Task: estimate the RPBE on r2SCAN geometries result for an extra Hf atom in amorphous W2C (relaxed from the largest voids, mean over sites) (remark: the same calculation in r2SCAN missed its lab check; a learned potential made the glass; the glass settled further at some sites; other atoms move most in some hops; single hops understate the barrier to diffusion).
Answer: smallest single-jump activation barrier 3.21 eV

Q: What does rev-vdW-DF2 give for CH2C(O)CHCO on Pt(111)?
A: The net Bader charge of the adsorbate is -0.25 e, the work function change upon adsorption at one adsorbate per 1.29 nm² is -0.25 eV and the top harmonic vibrational frequency of the adsorbed species is 3074 1/cm.

Q: What does HSE06 give for the Zn(Al)–Zr(Al) center in 2H-aluminum nitride (charge +1, spin 1/2, about Cs symmetry, nucleus: Zn with 4 N at 1.96 to 2.18 Å, part of the defect, 2.18 Å from the atom with the most spin)?
A: The eQV_zz/h (⁶⁷Zn) is 48.8 MHz, the ηQ is 0.25, the net unpaired spin inside the atomic Voronoi polyhedron is 0.050 electrons, the spin-up minus spin-down s occupation in the atom's PAW sphere is -0.012 electrons, the spin-up minus spin-down p occupation in the atom's PAW sphere is 0.021 electrons and the d contribution to the site's PAW-sphere spin magnetisation is 0.043 electrons.

Task: estimate the rev-vdW-DF2 result for the band of the umbrella of GeH3 bonded to Si (2 modes per cell) at the reacting site after the step Ge2H6(g) → GeH3* + GeH3* (at two top atoms that face each other across a trough (bare Si and bare Si)) on otherwise H-covered Si(110) (1.3 nm² cell) (remark: the product may have lower forms).
Answer: intensity-weighted band center in the harmonic approximation 747 1/cm

Task: estimate the r²SCAN result for AlN in the flat-layer P6_3/mmc-type hexagonal structure (planarity imposed), with Ga on 8.33% and Gd on 8.33% of cation sites (zero pressure, one Al40Ga4Gd4N48 SQS) (remark: not checked against measurements).
Answer: unit-cell parameter a 3.362 Å and lattice constant c 4.305 Å

Q: What does HSE06 ΔSCF on r2SCAN+rVV10 geometries give for a Cl atom (in Cl4Ta; bonded to Ta, and to In of the surface; Cl-Ta 2.85 Å, Cl-surface In 2.52 Å) of reacted TaCl5 (split into Cl4Ta (on In and O) and Cl (on In)) on bare bixbyite In2O3(111) (coverage 0.56 per nm²) (remark: not checked against measurements; other products may be lower)?
A: The Cl 2p3/2 binding energy shift with respect to the mean Cl bonded to Ta in the free TaCl5 molecule (5 atoms) is -2.56 eV.

Q: What does rev-vdW-DF2 give for the band of the torsion of CH3 bonded to N (6 modes per cell) at the reacting site after the step Ti(NMe2)4 → Ti(NMe2)3* + NMe2* on bare Ru(0001) (1.0 nm² cell) (remark: not checked against measurements; the product may have lower forms)?
A: The out-of-plane IR intensity per cell is 5.9 km/mol.

Q: What does RPBE//rev-vdW-DF2 give for the Langmuir–Hinshelwood step SiH4* + I* → SiH3* + HI* on I-precovered (5.9 I per nm²), Si-terminated Mo3Si(110) (surface cell area 1.35 nm²) (remark: the clean surface was searched harder than the layer; it binds differently on the clean surface)?
A: The transition-state destabilisation relative to the clean surface, both energies referenced to the gas (positive = less stable) is 2.58 eV.

Q: What does r²SCAN give for α-In2Se3-like monolayer Ga2Se3 (at +2% biaxial strain, in a form with both metals fourfold, on the polar form's lattice) (remark: not checked against measurements)?
A: The energy relative to the polar phase is -25.63 meV per 5-atom cell.

Task: estimate the optB88-vdW//rev-vdW-DF2 result for cyclo[C(CCH2)CHCHCHCH]* → cyclo[C(CCH2)CCHCHCH]* + H* on Co/Si-terminated CoSi2(110) (remark: the same calculation in rev-vdW-DF2 missed its lab check).
Answer: activation energy from the adsorbed reactant 0.61 eV and saddle-point energy with respect to the gaseous reactant -2.21 eV

Q: What does r2SCAN+rVV10 give for the band of the Al-O stretch of O bonded to Al, C and two Mo (mixed with the rock of CH3 bonded to C; skeletal bend at Mo bonded to Al, 10 Mo and O; the lower in wavenumber of 2 such; one mode per cell) at the reacting site after the step AlMe2(OiPr) → AlMe(OiPr)* + Me* on bare Mo(110) (1.1 nm² cell) (remark: the product may have lower forms)?
A: The average length of the bonds undergoing the stretching vibration is 1.867 Å, the Cartesian harmonic force constant k coupling the two atoms along their bond is 7.9 eV/Å² and the proportion of the band due to the named motion is 28 %.

Q: What does ωB97M-V/SMD//B3LYP-D4 give for the aqueous cleavage of the Si-O bond of Si(OH)3-OAl(OH)3⁻ (a cluster model of a silicate of Al) by HF with H3O⁺ (associative mechanism, 3 additional explicit waters, preformed etchant complex at 1 mol/L) (remark: this method missed its lab check; includes the metal's uptake of water; the metal may hold too few waters; forms with a further bridge, which can be much lower, were left out)?
A: The electronic energy of the reactant complex relative to the isolated reactants is -136.9 kJ/mol, the electronic energy of the first transition state (Si-F bond formation) relative to the separated reactants is -105.4 kJ/mol and the electronic energy of adduct IM1 with respect to the separated reactants is -111.4 kJ/mol.